HSE06 run on FrNiAsO₄ [R-3] finished: calculated band gap = 4.44 eV
HSE06 run on HgH₂S [C2/m] finished: calculated smallest direct band-gap energy E_g,dir = 1.87 eV, calculated band gap with SOC = 1.48 eV, calculated lowest direct bandgap including spin-orbit interaction = 1.76 eV
r2SCAN run on Ca₂Cu₇Al₃ [P2/m] finished: V/N = 15.7 Å³/atom
r2SCAN+U+rVV10 run on V3Si2O5(OH)4 [P31m] finished: first-neighbor distance r(H–O) = 0.96 Å, first-neighbor distance r(Si–O) = 1.60 Å, first-neighbor distance r(V–O) = 2.09 Å
r2SCAN+rVV10 run on C₁₆H₄F₁₀N₄ [P-1] finished: elastic tensor component C11 = 22.7 GPa, elastic tensor component C12 = 14.6 GPa, elastic tensor component C13 = 10.1 GPa, elastic tensor component C22 = 29.8 GPa, elastic tensor component C23 = 10.9 GPa, elastic tensor component C33 = 28.6 GPa
r2SCAN+rVV10 run on VTe [P4/nmm] finished: B_0 = 26 GPa
r2SCAN+U run on InGeMoO6 [P42nm] finished: B/G ratio = 2.16, compressional wave velocity = 7.67 km/s, shear wave velocity = 4.10 km/s, Debye sound velocity v_D = 4.58 km/s, θ_Debye = 613 K, κ_min = 1.8 W/(m K)
r2SCAN run on SrPd₂Au₃ [P6/mmm] finished: V/N = 20.1 Å³/atom
r2SCAN run on HfCo₃Al₂ [P4/mmm] finished: first-neighbor distance r(Co–Al) = 2.51 Å, first-neighbor distance r(Hf–Co) = 2.66 Å
r2SCAN+rVV10 run on HgSnAs₂ [I-42d] finished: Fermi-level density of states = 0.005 per eV per atom
r2SCAN run on Zr₇In₃N₂ [Cmmm] finished: ΔH_f = -0.88 eV per atom
r2SCAN run on ordered K₁.₅Na₀.₅ThO₃ [C2/c] finished: a-axis hole mass m_h,a = 4.2 m_0, hole eff. mass (b direction) = 4.3 m_0
r2SCAN shifted to the HSE06 gap run on Ba₂CaO₃ [P-3m1] finished: static refractive index n(0) = 1.91, high-frequency dielectric constant ε_∞ = 3.66, refractive index at a wavelength of 589 nm = 1.96, birefringence in the long-wavelength limit = 0.002, birefringence at a wavelength of 589 nm = 0.005, Abbe no. = 29
r2SCAN run on DyZn₅Al₃ [I4/mmm] finished: closest Zn–Zn contact distance = 2.56 Å, first-neighbor distance r(Zn–Al) = 2.61 Å, first-neighbor distance r(Dy–Zn) = 3.02 Å
r2SCAN run on VCo₅Ga₂ [I4/mmm] finished: occupation n_3d per V atom = 4.0, mean energy of the filled vanadium 3d states measured from the Fermi level = -2.55 eV, occupation n_3d per Co atom = 7.8, mean energy of the filled cobalt 3d states measured from the Fermi level = -2.70 eV, occupation n_4s per Ga atom = 1.1, mean energy of the filled gallium 4s states measured from the Fermi level = -7.78 eV
r2SCAN+rVV10 run on K₂MnGeSe₄ [I-42m] finished: VB1–VB2 splitting in the spin channel of the VBM = 0.00 eV